- 1T-titanium diselenide, nanosheet, 4 ML: optB86b-vdW average DOS within approximately ±0.2 eV of the Fermi level 0.310 states/eV per atom
- C49 TiSi2 (Cmcm), (100) surface, 5.3 Å film: DFT (LDA) average DOS within approximately ±0.2 eV of the Fermi level 0.846 states/eV per atom
- VTaO4 (Cmmm, No. 65): DFT (LDA) average DOS within approximately ±0.2 eV of the Fermi level 0.602 states/eV per atom, spin polarization near E_F 90.85 %, maximum local spin moment 1.689 Bohr magnetons
- (10-10) Ti4Al2CN surface (P-3m1, No. 164), slab thickness = 5.2 Å: DFT (LDA) average DOS within approximately ±0.2 eV of the Fermi level 0.825 states/eV per atom